Computed values

Q: What does HSE06 ΔSCF on r2SCAN+rVV10 geometries give for an F atom (in F2Si; bonded to Si; one of 2 alike) of reacted SiF2 (turned into ClF2Si (with Cl from the slab, on Si)) on (2×1)-reconstructed Si(100) surface with each dimer atom capped by one Cl (0.85 nm⁻² coverage) (remark: its lab check passed, but had no case like this; other products may be lower)?
A: The F 1s core ionization energy (relative to the vacuum level of the surface with no adsorbate, calibrated using one experimental peak) is 691.69 eV.

Task: estimate the DD-r2SCAN result for a phosphorus-on-nitrogen substitution neighboring the fluorine interstitial in gallium nitride (GaN) (spin magnetic moments of 0 and 1 μB in charge states +3 and +2, respectively, metastable in charge state +3) (remark: it has rearranged away from the named sites; one charge is never the lowest (negative U); such barriers missed their lab check, and real ones can be far lower).
Answer: classical hole capture barrier at charge +2 from the configuration coordinate diagram 0.03 eV and activation barrier for capture of a hole at charge +2, Marcus model 0.04 eV

Task: estimate the r2SCAN with half a core hole result for an O atom (neighbours Ga at 1.82 Å (which has 4 O), Ga at 1.85 Å (4 O)) in a-InGaZnO (In:Ga:Zn = 1:4:1) (quenched sample no. 6, free of defects, convolved with a 1 eV broadening function, energies calibrated on the observed peak of ZnO) (remark: not checked against measurements; a learned potential made the glass).
Answer: X-ray absorption cross-section σ at O K-edge peak 1 of 2 1.24 Mb and σ_peak (O K-edge, 2nd of 2 peaks) 0.60 Mb

Q: What does HSE06 on r2SCAN geometries give for an O atom (bonded to 3 In and 1 Ga; 2.98 Å from the defect) at interstitial H (charge -1; as a hydroxyl; nearest metals In at 2.5 Å, In at 2.5 Å, Zn at 2.5 Å, In at 2.8 Å and In at 3.0 Å) in a-InGaZnO (In:Ga:Zn = 4:1:1) (remark: such values missed their lab check; a learned potential made the glass; metals trap two of the electrons, and in HSE06 such forms are almost never as stable as charge +1; includes a lasting rearrangement of the glass)?
A: The ¹⁷O QCC (C_Q) is -2.36 MHz.

Q: What does r2SCAN-D4//ωB97X-D3(BJ) give for gaseous Cr(CO)4(NCMe) (name: (acetonitrile)tetracarbonylchromium) (remark: not checked against measurements; the double hybrid and the other functionals disagree)?
A: The vertical IP is 7.36 eV and the electron affinity at the fixed neutral geometry is 1.21 eV.

Task: estimate the r²SCAN result for a palladium-on-molybdenum substitution in molybdenum phosphide (MoP) (space group P-6m2) (remark: not checked against measurements).
Answer: Pd impurity formation energy, referenced to bulk Pd and bulk Mo 1.77 eV

Q: What does HSE give for a germanium-on-lanthanum substitution neighboring a native oxygen interstitial in hexagonal lanthanum oxide (charge +2, spin 1/2, about C1 symmetry, nucleus: La with 7 O at 2.31 to 2.72 Å, 3.64 Å from the atom with the most spin) (remark: the isotropic part lacks core polarization)?
A: The ¹³⁹La isotropic hyperfine coupling constant is 12.5 MHz and the axial component T of the ¹³⁹La A-tensor (A∥ = a_iso + 2T) is 8.41 MHz.

Task: estimate the r2SCAN on HSE06 geometries result for a carbon-on-oxygen substitution neighboring a nitrogen-on-oxygen substitution in monoclinic zirconia (space group P21/c) (charge +2, spin 1/2, on the O site with 3 Zr at a mean 2.09 Å and the O site with 3 Zr at a mean 2.09 Å, about C1 symmetry, nucleus: O with 4 Zr at 2.13 to 2.29 Å, 2.61 Å from the atom with the most spin) (remark: in a test radical the isotropic part was over 25% off the all-electron value).
Answer: isotropic ¹⁷O hyperfine constant A_iso -13.1 MHz and ¹⁷O anisotropic hfi parameter (A∥ − a)/2 -2.65 MHz

Task: estimate the GGA-PBEsol result for the band of the symmetric Mo-O stretch of O bonded to In and Mo (one mode per cell) at the reacting site after the step MoO2Cl2 → MoO2Cl* + Cl* on bare cubic bixbyite In2O3(111) (cell area 1.8 nm²) (remark: other bonds also changed, which the equation doesn't show; the product may have lower forms).
Answer: avg. bond length (stretching bonds) 1.740 Å

Task: estimate the r2SCAN+rVV10 result for the etch step (*C)3Si• + CH2F2(g) → (*C)3SiF + CH2F(g) (the dangling bond taking F from CH2F2) on H-terminated 4H-SiC(0001) (one H per surface Si atom) (0.98 nm² surface cell) (remark: on the hexagonally stacked one of this polytype's two terraces).
Answer: calculated E_gap (thin slab, incl. surface states, before reaction) 1.74 eV, calculated gap between the highest occupied and lowest unoccupied levels of the thin slab at the TS, including surface states 0.74 eV and calculated E_LUMO − E_HOMO of the reacted thin slab (surface states counted, any gas product removed) 2.82 eV

Q: What does r2SCAN+rVV10 give for tetragonal Fe-doped PbTiO3 with the Fe_Ti–V_O pair sitting at its 180° (100) domain wall (a and b held at SrTiO3 values, defect charge +1, coordinates (0.5, 0.5, 0.5) and (0, 0.5, 0.5) referred to the paraelectric parent cell, one complex in 65 Å² of wall, propagation under a planar-wall constraint) (remark: not checked against measurements; uncorrected for its images' field, which can attract the wall)?
A: The energy barrier for the domain wall to step through the defect in the easier direction is 0.095 eV.

Task: estimate the r²SCAN result for an O atom (bonded to 3 In and 1 Ga; 3.75 Å from the defect) at an O vacancy holding one H (charge -1; as H on metal; the missing O was bonded to 3 In and 1 Ga; nearest metals In at 1.9 Å, Ga at 2.1 Å, In at 2.1 Å, In at 2.6 Å and In at 3.3 Å) in In-Ga-O in the amorphous phase (In:Ga at. ratio 2:1) (remark: such values missed their lab check; a learned potential made the glass; the structure isn't a minimum in HSE06; it may ionize in a larger cell; metals trap two of the electrons, and in HSE06 such forms are almost never as stable as charge +1).
Answer: ¹⁷O QCC (C_Q) 2.36 MHz and asymmetry η_Q of the quadrupole coupling tensor 0.53